Simulation summary

## amorphous HfO2 with 6.7 F per nm², reaction Hf* + 4 F* + 3 Ga(NMe2)3(g) → Hf vacancy + HfF(NMe2)3(g) + 3 GaF(NMe2)2(g) at a top Hf atom (originally bonded to 5 F and 1 O), 1.19 nm² cell
r2SCAN+rVV10 results
remark: this method missed its lab check on which materials etch; one patch of a glass that a learned potential made; the surface is metastable, as it has a lower form
overall reaction energy per removed atom: 5.56 eV

## CaF2(s) (Fm-3m), etch reaction CaF2(s) + 2 Hhfac(g) → Ca(hfac)2(g) + 2 HF(g)
ωB97M-V//r2SCAN+rVV10 results
remark: only r2SCAN+rVV10 has a lab check's verdict
overall reaction energy per removed atom: 2.80 eV

## bulk LiF (Fm-3m), etch reaction LiF(s) + NH3(g) → LiF(NH3)(g)
rev-vdW-DF2//r2SCAN+rVV10 results
remark: only r2SCAN+rVV10 has a lab check's verdict
overall reaction energy per removed atom: 1.88 eV

## surface-fluorinated α-Al2O3(0001), 10.2 F nm⁻², reaction Al* + 3 F* + 3 Si(CH3)3(OCH3)(g) → Al vacancy + Al(OCH3)3(g) + 3 SiF(CH3)3(g) at a top Al atom (originally bonded to 3 F and 3 O), with surface reconstruction, 1.37 nm² surface cell
r2SCAN+rVV10 results
remark: this method missed its lab check on which materials etch; the starting site has a lower form; the surface has many rebuilt forms, and lower ones may exist
overall reaction energy per removed atom: 4.65 eV

## LaF3(s) (P-3c1), etch reaction LaF3(s) + iPrOH(g) → LaF2(OiPr)(g) + HF(g)
HSE06-D3(BJ)//r2SCAN+rVV10 results
remark: only r2SCAN+rVV10 has a lab check's verdict
overall reaction energy per removed atom: 4.99 eV

## bulk Ru (P63/mmc), etch reaction Ru(s) + 2 CO(g) → Ru(CO)2(g)
rev-vdW-DF2//r2SCAN+rVV10 results
remark: only r2SCAN+rVV10 has a lab check's verdict
overall reaction energy per removed atom: 2.51 eV

## HfF4(100) slab, reaction Hf* + 4 F* + 3 HCOOH(g) → Hf vacancy + HfF(HCOO)3(g) + 3 HF(g) at a top Hf atom (originally bonded to 6 F), simulation cell with a 1.52 nm² cross-section parallel to the surface
r2SCAN+rVV10 results
remark: this method missed its lab check on which materials etch
overall reaction energy per removed atom: 4.02 eV

## ZnO(s) (P63mc), etch reaction ZnO(s) + 2 HCl(g) + 2 THF(g) → ZnCl2(THF)2(g) + H2O(g)
rev-vdW-DF2//r2SCAN+rVV10 results
remark: only r2SCAN+rVV10 has a lab check's verdict
overall reaction energy per removed atom: -1.51 eV

## rutile-structured SnO2(110) after surface fluorination to 9.3 F/nm², reaction Sn* + 4 F* + Sn(acac)2(g) → Sn vacancy + SnF3(acac)(g) + SnF(acac)(g) at a top Sn atom (originally bonded to 5 O and 1 F), simulation cell with a 1.29 nm² cross-section parallel to the surface
HSE06-D3(BJ)//r2SCAN+rVV10 results
remark: r2SCAN+rVV10 missed its lab check on which materials etch; sensitive to the slab's thickness
overall reaction energy per removed atom: 5.04 eV

## ZnF2(110), reaction Zn* + 2 F* + 2 C2H6(g) → Zn vacancy + Zn(C2H5)2(g) + 2 HF(g) at a top Zn atom (originally bonded to 5 F), 1.65 nm² cell
r2SCAN+rVV10 results
remark: this method missed its lab check on which materials etch
overall reaction energy per removed atom: 6.06 eV

## GaF3(01-12) slab at its fivefold-coordinated site, reaction Ga* + 3 F* + 3 Hacac(g) → Ga vacancy + Ga(acac)3(g) + 3 HF(g) at a top Ga atom (originally bonded to 5 F), simulation cell with a 2.01 nm² cross-section parallel to the surface
r2SCAN+rVV10 results
remark: this method missed its lab check on which materials etch
overall reaction energy per removed atom: 3.48 eV

## fluorinated anatase TiO2(101) at an F density of 10.3 per nm², reaction Ti* + 4 F* + 2 HCl(g) → Ti vacancy + TiF2Cl2(g) + 2 HF(g) at a top Ti atom (originally bonded to 4 O and 2 F), simulation cell with a 1.16 nm² cross-section parallel to the surface
HSE06-D3(BJ)//r2SCAN+rVV10 results
remark: r2SCAN+rVV10 missed its lab check on which materials etch
overall reaction energy per removed atom: 3.98 eV

## amorphous HfF4, reaction Hf* + 4 F* + 2 pyridine(g) → Hf vacancy + HfF4(py)2(g) (py = pyridine) at a top Hf atom (originally bonded to 6 F), 1.39 nm² cell
rev-vdW-DF2//r2SCAN+rVV10 results
remark: not checked against measurements; one site of one small amorphous model
overall reaction energy per removed atom: 0.22 eV

## Rh(111) surface with an adatom, reaction Rh* + HCOOH(g) → Rh(HCOO)(g) + 0.5 H2(g) at the added Rh atom (originally bonded to 3 Rh), simulation cell with a 1.55 nm² cross-section parallel to the surface
RPBE//r2SCAN+rVV10 results
remark: not checked against measurements; its electronic state is in doubt; r2SCAN+rVV10's magnetism here may be an artefact
overall reaction energy per removed atom: 2.76 eV

## amorphous-phase AlF3, reaction Al* + 3 F* + 2 HBr(g) → Al vacancy + AlFBr2(g) + 2 HF(g) at a top Al atom (originally bonded to 5 F), simulation cell with a 1.39 nm² cross-section parallel to the surface
rev-vdW-DF2//r2SCAN+rVV10 results
remark: r2SCAN+rVV10 missed its lab check on which materials etch; one site of one small amorphous model
overall reaction energy per removed atom: 4.18 eV

## Cu(111) surface with an adatom, reaction Cu* + 2 HCl(g) + N2H4(g) → CuCl2(N2H4)(g) + H2(g) at the added Cu atom (originally bonded to 3 Cu), simulation cell with a 1.37 nm² cross-section parallel to the surface
rev-vdW-DF2//r2SCAN+rVV10 results
remark: not checked against measurements
overall reaction energy per removed atom: -0.73 eV

## ZrF4(s) (C2/c), etch reaction ZrF4(s) + 2 iPrOH(g) → ZrF2(OiPr)2(g) + 2 HF(g)
r2SCAN+rVV10 results
overall reaction energy per removed atom: 3.37 eV

## CuO (111) surface, no adsorbates, reaction Cu* + 2 Hacac(g) → Cu vacancy holding 2 H + Cu(acac)2(g) at a top Cu atom (originally bonded to 3 O), simulation cell with a 1.39 nm² cross-section parallel to the surface
HSE06-D3(BJ)//r2SCAN+rVV10 results
remark: r2SCAN+rVV10 missed its lab check on which materials etch; another spin state is close in energy; r2SCAN+rVV10 distorts this crystal's cell
overall reaction energy per removed atom: -0.65 eV

## fluorinated beta-Ga2O3(010), 11.6 F/nm², reaction Ga* + 3 F* + PMe3(g) → Ga vacancy + GaF3(PMe3)(g) at a top Ga atom (originally bonded to 3 F and 2 O), simulation cell with a 1.37 nm² cross-section parallel to the surface
rev-vdW-DF2//r2SCAN+rVV10 results
remark: not checked against measurements; the surface is metastable, as it has a lower form
overall reaction energy per removed atom: 2.34 eV

## CoCl2(s) (R-3m), etch reaction CoCl2(s) + DME(g) → CoCl2(DME)(g) (DME = 1,2-dimethoxyethane)
HSE06-D3(BJ)//r2SCAN+rVV10 results
remark: only r2SCAN+rVV10 has a lab check's verdict
overall reaction energy per removed atom: 0.94 eV

## ScF3(100) at its fivefold site, reaction Sc* + 3 F* + Zn(C2H5)2(g) → Sc vacancy + ScF2(C2H5)(g) + ZnF(C2H5)(g) at a top Sc atom (originally bonded to 5 F), 1.62 nm² cell
HSE06-D3(BJ)//r2SCAN+rVV10 results
remark: r2SCAN+rVV10 missed its lab check on which materials etch; the vacancy's form may be peculiar to r2SCAN+rVV10
overall reaction energy per removed atom: 7.11 eV

## bulk MgF2 (P42/mnm), etch reaction MgF2(s) + 2 Hhfac(g) → Mg(hfac)2(g) + 2 HF(g)
HSE06-D3(BJ)//r2SCAN+rVV10 results
remark: only r2SCAN+rVV10 has a lab check's verdict
overall reaction energy per removed atom: 2.32 eV

## MgCl2(10-14) slab, reaction Mg* + 2 Cl* + CH3CN(g) → Mg vacancy + MgCl2(CH3CN)(g) at a top Mg atom (originally bonded to 5 Cl), simulation cell with a 1.56 nm² cross-section parallel to the surface
rev-vdW-DF2//r2SCAN+rVV10 results
remark: not checked against measurements
overall reaction energy per removed atom: 2.04 eV

## NiCl2(10-14), reaction Ni* + 2 Cl* + NH3(g) → Ni vacancy + NiCl2(NH3)(g) at a top Ni atom (originally bonded to 5 Cl), 1.44 nm² cell
HSE06-D3(BJ)//r2SCAN+rVV10 results
remark: not checked against measurements
overall reaction energy per removed atom: 2.02 eV